Calculated properties

r2SCAN+rVV10 on rescaled r2SCAN geometries predicts that Br trapped at a vacancy of Al in CuAl2 [I4/mcm] (remark: not checked against measurements; the small cell strains the interstitial, raising its energy) has a log10 of the vacancy-to-host-atom ratio at which half of the bromine is trapped at 100 °C of -29.6, a log10 of the vacancy-to-host-atom ratio at which half of the bromine is trapped at 400 °C of -16.9 and a log10 of the vacancy-to-host-atom ratio at which half of the bromine is trapped at 800 °C of -11.0.